Simulation summary

Compound & Space group & System & Theory & Remark & Result \\
\hline
wurtzite GaN & - & complex formed by Sn at the Ga position and H in an interstitial position, charge +1, spin 1/2, about Cs symmetry, nucleus: N with 3 Ga at 1.95 to 1.97 Å and 1 Sn at 2.08 Å, 2.08 Å from the atom with the most spin & HSE06 hybrid DFT & this charge is never the stable one & net p spin on the atom (in its PAW sphere) 0.084 electrons \\
dual cation-doped m-Hf$_{0.5}$Zr$_{0.5}$O$_2$ (P21/c) with La on 6.25% and Y on 6.25% of cation sites and charge-compensating vacancies on 3.12% of O sites & - & zero external stress, random alloy modelled by one Hf$_{14}$Zr$_{14}$La$_2$Y$_2$O$_{62}$ SQS & r2SCAN meta-GGA & - & mean static permittivity (at fixed strain) 20.0; lowest principal static permittivity (at fixed strain) 17.1; middle principal static permittivity (at fixed strain) 20.9; highest principal static permittivity (at fixed strain) 22.0 \\
(1$\bar{1}$02) face of alpha-phase Al$_2$O$_3$, hydroxylated to 4.1 terminally bound and 4.1 bridge-bonded OH per nm² & - & O atom (in C5H7O2; bonded to C, and to Al of the surface; accepting an H bond from O; O-C 1.28 Å, O-surface Al 1.99 Å) of reacted acetylacetone (enol) (split into C5H7O2 (on Al) and H (on O)), coverage = 0.82/nm2 & r²SCAN on r²SCAN+rVV10 geometries & other products may be lower & Bader charge of O (ground state) -1.33 e; Bader charge of O (with the core hole, counting its charge) -0.80 e; adsorbate's gain of Bader electrons with the core hole (which overstates the charge transfer) 0.18 \\
m-HfO$_2$ & - & complex formed by C at the O position and In at the Hf position, charge 0, spin 1/2, on the O site with 3 Hf at a mean 2.08 Å, about C1 symmetry, nucleus: In with 5 O at 2.05 to 2.42 Å and 1 C at 2.10 Å, part of the defect, 2.1 Å from the atom with the most spin & r²SCAN on HSE06 geometries & - & quadrupole coupling eQVzz/h of ¹¹⁵In -472 MHz; net spin on the atom (in its Voronoi cell) -0.003 electrons \\
zinc blende GeSi & - & Re at the Si position, an ordered alloy, charge 0, spin 1/2, about D2d symmetry, nucleus: Ge with 4 Si at 2.40 Å, 6.05 Å from the atom with the most spin, mean of 4 alike & r²SCAN on HSE06 geometries & the isotropic part lacks core polarization & isotropic ⁷³Ge hyperfine coupling a 0.75 MHz; axial ⁷³Ge hyperfine coupling b (A∥ = a + 2b) 0.16 MHz \\
reaction Rh(EtCp)(CO)2* → Rh(cyclo[C(CHCH3)CHCHCHCH])(CO)2* + H* on Rh(111) precovered with 1.3 (EtCp) per nm² & - & simulation cell of 1.57 nm² in the surface plane & rev-vdW-DF2 & this method missed its lab check on clean surfaces' barriers & activation barrier from the adsorbed reactant 0.58 eV; energy of the transition state relative to the gas-phase reactant -2.86 eV \\
MgSe$_8$Zn$_7$ & F$\bar{4}$3m & Sn at the Se position, ordered alloy, 16e Wyckoff site, 4-fold Zn coordination, average bond length 2.47 Å & r2SCAN meta-GGA & - & Bader charge of the Sn atom (defect charge +4) 0.89 e; Bader charge of the Sn atom (defect charge 0) -0.11 e; Bader charge of the Sn atom (defect charge -2) -0.28 e \\
reaction NiCp2* → Ni(cyclo[CCHCHCHCH])(Cp)* + H* on Al-terminated Ni2Al3(10-11) & - & - & rev-vdW-DF2 & this method puts whole depositions too far uphill & reaction energy (each species adsorbed separately) -2.39 eV \\
amorphous oxide of In and Zn in the atomic ratio 1:1 & - & Zn atom (bonded to 5 O at 1.99 to 2.36 Å), defect-free quenched configuration #5 & r2SCAN meta-GGA & such values missed their lab check; a learned potential made the glass & quadrupole coupling C_Q of ⁶⁷Zn 20.3 MHz; field-gradient asymmetry η 0.04 \\
cubic zinc-blende GaN with 6.25% of the cations substituted by Mg and 2.08% by Mo & - & zero external stress, random alloy modelled by one Ga$_{44}$Mg$_3$MoN$_{48}$ SQS & DFT-LDA & not checked against measurements & lattice constant a 4.475 Å \\
AlRu & Pm$\bar{3}$m & C atom adsorption on the (110) surface, (5 4 $\bar{1}$) stepped surface, unreconstructed, step direction [1$\bar{1}$1], terrace width 10.9 Å, one C every 10.3 Å along the step, C at the step bonding to 1 edge Ru, 1 terrace Ru, 1 Ru at the step base and 1 Al at the step base & r²SCAN+rVV10 on rescaled PBEsol geometries & not checked against measurements; run without spin, though a magnetic state may lie lower & energy relative to its best terrace site -0.62 eV \\
the reaction SiH3CH3* → SiH2CH3* + H* on Si-terminated tetragonal WSi2(112) precovered with 12.9 O per nm² & - & 1.24 nm² cell & optB88-vdW//rev-vdW-DF2 & the same calculation in rev-vdW-DF2 missed its lab check on clean surfaces' barriers; the surface itself rearranges; may include a further rebuilding of the surface & activation barrier from the adsorbed reactant 1.18 eV; reverse activation barrier from the separately adsorbed products 1.28 eV; energy of the transition state relative to the gas-phase reactant 0.50 eV \\
amorphous oxide of In and Ga in the atomic ratio 1:5 & - & O atom (bonded to 1 In and 2 Ga; 3.09 Å from the defect) at interstitial H (charge +1; as a hydroxyl; nearest metals Ga at 2.5 Å, Ga at 2.6 Å, In at 2.8 Å, Ga at 2.8 Å and Ga at 2.8 Å) & r2SCAN meta-GGA & not checked against measurements; a learned potential made the glass; includes a lasting rearrangement of the glass; without the cell's charged background, about 0.2 eV higher per unit of positive charge; with the core hole its sign may differ & initial-state O 1s binding-energy shift (relative to its element's mean in the defect-free film) -0.05 eV; initial-state O 1s binding-energy shift (relative to the same atom without the defect) -0.44 eV \\
the reaction SiH2N(CH3)2* → SiHN(CH3)2* + H* on Co/Si-terminated CoSi2(110) & - & - & rev-vdW-DF2 & this method missed its lab check & activation barrier from the adsorbed reactant 0.11 eV \\
bare α-quartz SiO$_2$(0001), closed by siloxane bridges & - & one impact of a neutral 25 eV Ar atom, 0 K slab, normal-incidence trajectory whose line lies 1.66 Å from one O at the top and 1.59 Å from another O 0.2 Å under the top, taken at the projectile's force maximum & RPBE on r²SCAN geometries & not checked against measurements; one trajectory, not a mean & potential energy (relative to the slab at rest and the projectile far away) 8.21 eV \\
amorphous oxide of In and Ga in the atomic ratio 1:1 & - & O atom (of a hydroxyl; neighbours Ga at 2.10 Å (which has 5 O), In at 2.19 Å (6 O), In at 2.28 Å (6 O); H at 0.975 Å; 0.98 Å from the defect) at interstitial H (charge +1; as a hydroxyl; nearest metals In at 2.5 Å, Ga at 2.7 Å, In at 2.7 Å, In at 2.8 Å and Ga at 2.9 Å), broadened by 1 eV, energy scale aligned to the experimental peak of ZnO & r²SCAN with half a core hole & such values missed their lab check; a learned potential made the glass & onset of the O K-edge absorption (where the cross-section reaches 0.25 Mb) 533.86 eV; centroid of the O K-edge absorption (over 528 to 548 eV) 540.09 eV; peak energy of the O K-edge absorption (1st of 3 peaks) 535.2 eV; peak energy of the O K-edge absorption (2nd of 3 peaks) 539.8 eV; peak energy of the O K-edge absorption (3rd of 3 peaks) 542.5 eV \\
reaction 3 RhCl(PF3)2(g) + 11/4 Si2H6(g) → Rh3Si4(s) + 6 PF3(g) + 3/2 SiCl2(g) + 33/4 H2(g) & - & - & rev-vdW-DF2 & this method missed its lab check, putting depositions too far uphill & electronic reaction energy -6.59 eV; reaction free energy with each gas at 1 bar (200 °C) -12.97 eV; reaction free energy with each gas at 1 bar (300 °C) -14.14 eV; reaction free energy with each gas at 1 bar (400 °C) -15.31 eV \\
C vacancy near the nitrided SiO$_2$/4H-SiC interfaces on both polar faces & - & d = 3.8 Å into 4H-SiC, interface 1, 4H-SiC (0001) (Si face)/nitrided SiO$_2$ & r2SCAN meta-GGA & one site in one model; a metastable level in HSE06; the same calculation in HSE06 missed its lab check & transition level above valence band of 4H-SiC (0/-1) 2.15 eV; transition level above valence band of 4H-SiC (-1/-2) 2.06 eV \\
CHf & Fm$\bar{3}$m & Ga diffusion via vacancies, at a C lattice site with a paired C vacancy, rich limits bounded by the pure elements or by spontaneously forming vacancies, no competing compounds included & RPBE on r²SCAN geometries & the same calculation in r2SCAN missed its lab check; diffusion in real samples may be far faster & activation energy of diffusion with equilibrium vacancies (Hf-rich) 2.96 eV; activation energy of diffusion with equilibrium vacancies (C-rich) 4.08 eV \\
amorphous oxide of In and Ga in the atomic ratio 2:1 & - & O atom (bonded to 2 In and 1 Ga; 3.08 Å from the defect) at an O vacancy (charge 0; the missing O was bonded to 2 In and 1 Ga; nearest metals Ga at 1.5 Å, In at 1.9 Å, In at 2.4 Å, In at 3.2 Å and Ga at 3.3 Å) & r2SCAN meta-GGA & not checked against measurements; a learned potential made the glass; with the core hole its sign may differ & initial-state O 1s binding-energy shift (relative to its element's mean in the defect-free film) -0.48 eV; initial-state O 1s binding-energy shift (relative to the same atom without the defect) 0.03 eV \\
GaSb & F-43m & Mg on Ga's site at the Sb core of the 30° Shockley partial, Burgers vector 1/6⟨112⟩, line along ⟨110⟩, glide plane (111), core structure: glide set, with its core atoms paired along the line, one defect per 17.3 Å of line & r2SCAN meta-GGA & this method missed its lab check in Si; includes the potential of a charged line, which depends on the cell & binding energy to the dislocation (positive if they attract, Fermi level 0.09 eV above the valence band) 0.46 eV; binding energy to the dislocation (positive if they attract, Fermi level 0.36 eV above the valence band) 0.46 eV \\
HfO$_4$Zr & Pc & complex formed by Sr at the Hf position and an O vacancy, chemically ordered alloy, most stable configuration at every charge state & HSE06 hybrid DFT & not checked against measurements & lowest principal value of the elastic dipole (positive if it expands the crystal) (charge -2, Fermi level at the valence band top) 9.4 eV; middle principal value of the elastic dipole (positive if it expands the crystal) (charge -2, Fermi level at the valence band top) 16.0 eV; highest principal value of the elastic dipole (positive if it expands the crystal) (charge -2, Fermi level at the valence band top) 20.4 eV \\
tin-doped cubic BN (space group F-43m), 6.25% B-site substitution, 5.3×10²¹ cm⁻³ & - & neutral dopants arranged periodically, fixed undoped r2SCAN cell, without spin-orbit interaction & TASK on r²SCAN geometries & not checked against measurements & Fermi level above the conduction band edge (undoped host with as many electrons in rigid bands) 1.193 eV; density of states at the Fermi level (undoped host with as many electrons in rigid bands) 7.5e+21 per eV per cm³ \\
β-Ga$_2$O$_3$ & - & Os at the Ga position, charge +2, spin 3/2, on the Ga site with 6 O at a mean 2.00 Å, about Cs symmetry, nucleus: Os with 6 O at 1.92 to 2.00 Å, part of the defect and with the most spin & HSE06 hybrid DFT & transition-metal guests' couplings missed their lab check; much of the isotropic part may be the PAW potential's error; the PAW potential made test molecules' isotropic parts too large; the orbital term is left out, and may be large; the isotropic part lacks core polarization; in a test radical the isotropic part was over 25% off the all-electron value & principal ¹⁸⁹Os hyperfine value (smallest in size) -311 MHz; principal ¹⁸⁹Os hyperfine value (middle in size) -316 MHz; principal ¹⁸⁹Os hyperfine value (largest in size) -316 MHz \\
amorphous oxide of In and Zn in the atomic ratio 1:2 & - & O atom (bonded to 3 In and 1 Zn; 3.78 Å from the defect) at an O vacancy (charge +2; the missing O was bonded to 2 In and 2 Zn; nearest metals Zn at 2.1 Å, Zn at 2.3 Å, In at 2.4 Å, In at 2.4 Å and Zn at 2.8 Å) & r2SCAN meta-GGA & such values missed their lab check; a learned potential made the glass; includes a lasting rearrangement of the glass; the sign means little, as η is near 1 & quadrupole coupling C_Q of ¹⁷O -2.69 MHz; field-gradient asymmetry η 0.98 \\
TeZn & F$\bar{4}$3m & shear plane (111), shear direction [$\bar{1}$$\bar{1}$2], remaining stresses zero & r2SCAN meta-GGA & - & strain energy (at 21% shear strain) 90.7 meV/atom; strain energy (at 24.5% shear strain) 124.7 meV/atom; strain energy (at 28% shear strain) 163.1 meV/atom; strain energy (at 31.5% shear strain) 203.9 meV/atom; strain energy (at 33.2% shear strain) 224.8 meV/atom; strain energy (at 35% shear strain) 244.2 meV/atom \\
vapor-phase oxidative addition (OA) step NiCl$_2$ + H$_2$S → NiH(SH)Cl$_2$ & - & - & ωB97X-D3(BJ) & spin-contaminated; a species has a lower, rearranged form & reaction entropy at 298 K and 1 bar -124.9 J/(mol K); zero-point contribution to the reaction enthalpy 1.9 kJ/mol \\
InP & F-43m & Ge on In's site at the In core of the 30° Shockley partial, Burgers vector 1/6⟨112⟩, line along ⟨110⟩, glide plane (111), core structure: glide set, with its core atoms paired along the line, one defect per 16.7 Å of line & r2SCAN meta-GGA & - & distance from Ge to its nearest atom (at the core, charge +1) 2.36 Å; Löwdin charge of Ge (at the core, charge +1) 0.16 e; distance of its best site from the core's centre (charge +1) 0.8 Å; excess Voronoi volume of its best site in the clean core (charge +1) 5.0 % \\
gaseous HfCp2F & - & name: bis(cyclopentadienyl)fluorohafnium & binary-encounter-Bethe (BEB) theory on G0W0 levels//ωB97X-D3(BJ) & not checked against measurements & total electron-impact ionization cross section at 50 eV 28.7 Å²; total electron-impact ionization cross section at 70 eV 30.1 Å²; total electron-impact ionization cross section at 100 eV 29.2 Å²; total electron-impact ionization cross section at 200 eV 23.2 Å²; total electron-impact ionization cross section at 500 eV 13.6 Å²; total electron-impact ionization cross section at 1000 eV 8.27 Å² \\
thermal ALD of ruthenium on the (10$\bar{1}$5) surface of ruthenium by sequential exposure to (η4-buta-1,3-diene)(η6-ethylbenzene)ruthenium(0) and CH$_3$OH & - & doses: 10 Pa for 2 s then 100 Pa for 10 s, with 5 s purges, PhEt: ethylbenzene & a mean-field microkinetic model on RPBE//rev-vdW-DF2 (worse than guessing on published processes) & this model missed its lab check; every site acts as a step edge in the model; the precursor already loosens a ligand as it lands; the model has no sink for the precursor's carbon, so any that stays limits growth; no growth of Ru, with solid C favoured; that may be false, as this functional puts deposition too far uphill; not yet steady & net Ru growth per cycle (200 °C) 0.011 atoms/nm² \\
stibnite S$_3$Sb$_2$ & - & Al in an interstitial position & DD-RSH-CAM & this charge state isn't settled & distance from the Al atom to its nearest neighbour, S (charge +3) 2.22 Å; distance from the Al atom to its nearest neighbour, S (charge +1) 2.23 Å \\
4H-CSi & - & complex formed by P at the C position and a C vacancy, C(h)–C(h) pair, M = 1 μB (q = 0), M = 0 μB (q = -1) & r2SCAN meta-GGA & one charge is never the lowest (negative U); such values missed their lab check & relaxation energy (charge 0, from the geometry of charge -1) 0.55 eV; Huang Rhys factor (charge 0, from the geometry of charge -1) 17; effective phonon energy (charge 0, along the 0/-1 configuration coordinate) 28 meV; relaxation energy (charge -1, from the geometry of charge 0) 0.68 eV; Huang Rhys factor (charge -1, from the geometry of charge 0) 18; effective phonon energy (charge -1, along the 0/-1 configuration coordinate) 34 meV \\